Computed values

CGeSi$_2$(110) surface in Fmm2, No. 42, thickness t = 9.7 Å | PET-OMat-S (machine-learned potential) | specific surface energy 1.02 J m-2